First-principles data

Calculations on Sr3TiRuO7 in I4mm with r2SCAN+U yield a theoretical band gap of 0.00 eV.